DFT results

HfN(100) surface reaction H2O(ad) + O(ad) → 2 OH(ad) (Hf/N termination); harmonic transition-state theory on rev-vdW-DF2 (remark: this method missed its lab check on barriers); log₁₀(k1/s⁻¹), forward step, per site with θ = 1 for each adsorbed reactant, T = 200 °C: 9.7; log₁₀(k1/s⁻¹), forward step, per site with θ = 1 for each adsorbed reactant, T = 300 °C: 10.1; log₁₀(k1/s⁻¹), forward step, per site with θ = 1 for each adsorbed reactant, T = 400 °C: 10.5; base-10 logarithm of the per-site reverse rate constant in s⁻¹ at 300 °C and unit coverages: -4.3
monoclinic ZrO2 in P21/c, interstitial C, net spin 1 μB at charge +3 and 0 μB at charge +2, in a metastable form at charge +3; HSE (remark: one charge is never the lowest (negative U); the host also self-traps holes; such barriers missed their lab check, and real ones can be far lower); classical hole-capture energy barrier from the crossing of the configuration-coordinate curves, initial charge +2: 0.01 eV; activation barrier for capture of a hole at charge +2, Marcus model: 0.03 eV
a-InGaZnO (In:Ga:Zn = 2:1:3), Zn atom (bonded to 4 O at 1.91 to 2.16 Å), melt-quench model no. 7, without defects; HSE06 on r²SCAN geometries (remark: such values missed their lab check; a learned potential made the glass; the sign means little, as η is near 1); ⁶⁷Zn quadrupolar coupling constant C_Q: -14.3 MHz
β-Si3N4(0001) with surface densities of 6.0 nm⁻² for NH2 and 6.0 nm⁻² for NH, band of the C-H stretch of CH2 bonded to two C (the lower in wavenumber of 2 such; one mode per cell) at the reacting site after the step Ru(chd)(CO)3 → Ru(chd)(CO)2* + CO (chd = 1,3-cyclohexadiene), 1.5 nm² supercell; GGA-PBEsol (remark: such values missed their lab check in r2SCAN+rVV10; the product may have lower forms); harmonic vibrational wavenumber ν̃: 2895 cm-1
Al(CH3)3F(a) + MoF5(a) → Al(CH3)2F(a) + Mo(CH3)F5(a) on a Mo(111) surface; RPBE//rev-vdW-DF2 (remark: only an estimate, as no saddle converged; further bonds break past the saddle); E_act vs. separately adsorbed reactants: 2.02 eV
HfZrO4 in Pc, (La_Zr + V_O) complex, on the O sublattice with 1 Hf and 2 Zr neighbours, average bond length 2.11 Å, total magnetization 1 μB for q = -2 and 0 μB for q = -3; r²SCAN (remark: one charge is never the lowest (negative U); such barriers missed their lab check, and real ones can be far lower); classical barrier to electron trapping by the defect in charge state -2, from configuration-coordinate curves: 0.14 eV; Marcus barrier for conduction-band electron capture by the -2 charge state: 0.14 eV
α-Al2O3, (Hf_Al + V_Al) complex, q = 0, S = 1, approximate C1 symmetry; r²SCAN on HSE06 geometries; total spin population on the Al atoms: -0.03 electrons; total spin population on the Hf atoms: 0.00 electrons; total spin population on the O atoms: 2.03 electrons
a-InGaZnO (In:Ga:Zn = 1:4:1), Ga atom (bonded to 4 O; 2.33 Å from the defect) at interstitial H (charge -1; as a hydroxyl; nearest metals Ga at 2.3 Å, Zn at 2.6 Å, Ga at 2.6 Å, In at 2.8 Å and Zn at 2.9 Å); LAK on r²SCAN geometries (remark: such values missed their lab check; a learned potential made the glass; metals trap two of the electrons, and in HSE06 such forms are almost never as stable as charge +1; includes a lasting rearrangement of the glass); NQCC C_Q for Ga-71: 27.0 MHz
surface step NH2* + O* → NH* + OH* on the (100) face of iridium; harmonic transition-state theory on r²SCAN+rVV10//rev-vdW-DF2 (remark: the same calculation in rev-vdW-DF2 missed its lab check on barriers); base-10 logarithm of the per-site reverse rate constant in s⁻¹ at 300 °C and unit coverages: 11.0
bare Ru(0001), C atom (bonded to 3 H and C; C-C 1.51 Å) of intact adsorbed (3-aminopropyl)triethoxysilane, coverage 0.63 per nm²; r²SCAN on r²SCAN+rVV10 geometries; C Bader charge (ground state): -0.01 e
α-quartz SiO2, (C_O + K_i) complex, charge 0, spin 1/2, about C1 symmetry, nucleus: O with 2 Si at 1.61 to 1.62 Å, 2.78 Å from the atom with the most spin; HSE; isotropic hyperfine interaction with the oxygen-17 nucleus: -3.90 MHz; electron–nuclear dipolar coupling constant T for ¹⁷O (A∥ = A_iso + 2T): -5.17 MHz; nuclear quadrupole coupling constant of ¹⁷O: -5.19 MHz; quadrupolar asymmetry parameter ηQ: 0.27; spin density integrated over the atom's Voronoi cell: 0.029 electrons; s-orbital spin population in the atom's PAW sphere: 0.001 electrons
non-crystalline In-Zn oxide of metal composition In:Zn = 5:1, O atom (neighbours Zn at 2.03 Å (which has 4 O), In at 2.15 Å (5 O), In at 2.28 Å (5 O), In at 2.32 Å (5 O); 2.6 Å from the defect) at an O vacancy (charge +2; the missing O was bonded to 4 In and 1 Zn; nearest metals Zn at 2.2 Å, In at 2.5 Å, In at 2.6 Å, In at 2.7 Å and In at 2.8 Å), smeared by 1 eV, energy axis anchored to the peak position measured for ZnO; LAK with a full core hole on r²SCAN geometries (remark: such values missed their lab check; a learned potential made the glass); onset energy of the oxygen K-edge NEXAFS spectrum at the 0.25 Mb level: 531.29 eV; O K-edge XAS centroid (528–548 eV): 537.97 eV; energy position of peak 1 of 3 in the O K-edge X-ray absorption near-edge structure: 533.4 eV; position of the 2nd of 3 oxygen K-edge absorption peaks: 536.6 eV; O K-edge XAS peak energy E_peak (3rd of 3): 541.2 eV
NbP in I41md, suspended (112)-oriented film, 1.09 nm in thickness,, 10 atomic layers thick, different top and bottom surfaces, ordered adsorption of O (3.4 atoms/nm²) on the Nb-terminated top only, conduction along [1-10] at 300 K; PBEsol on rescaled r²SCAN geometries (remark: not checked against measurements); width-normalized ballistic conductance at ΔEF = -0.2 eV: 1.65 G₀/nm; width-normalized ballistic conductance at ΔEF = -0.1 eV: 1.81 G₀/nm; width-normalized ballistic conductance at ΔEF = +0.1 eV: 2.22 G₀/nm; width-normalized ballistic conductance at ΔEF = +0.2 eV: 3.30 G₀/nm
HfO2 (polar orthorhombic Pca2₁) doped with Li on 6.25% of the cation sublattice and charge-balanced by vacancies on 4.69% of O sites, zero stress, one Hf30Li2O61 special quasirandom structure (SQS); r²SCAN+rVV10; average Bader charge per Li atom: 0.91 e; average Bader charge per Hf atom: 2.72 e; average Bader charge per O atom: -1.37 e
HfO2(001) (monoclinic, fluorinated, bridging F: 7.6 nm⁻²), surface Hf atom (bonded to 5 O and 2 F, and to F of the adsorbate; 1.3 Å below the adsorbate-free surface's top heavy atom) beside reacted NF3 (split into NO (with O from the slab, with no bond to the surface) and 3 × F (on Hf)), adsorption density 0.95 nm⁻²; PBEsol ΔSCF on r²SCAN+rVV10 geometries (remark: its lab check passed, but had no case like this; one of several forms of this termination; the surface is metastable, as it has a lower form; other products may be lower; less sure for a transition metal in a compound); XPS chemical shift of Hf 4f7/2 from the substrate component: 0.46 eV
N on the O site near the interface of SiO2 on Si3N4, within a-SiO2, 5.2 Å beyond interface 2, first shell of 2 Si; HSE (remark: one site in one model); total spin moment in charge state 0: 1 Bohr magnetons; nearest-neighbor distance of the N atom, to Si, charge state 0: 1.697 Å; atomic charge of N in the intrinsic atomic orbital basis, charge state 0: -0.81 e; highest Hirshfeld atomic spin density, on N, q = 0: 0.75 Bohr magnetons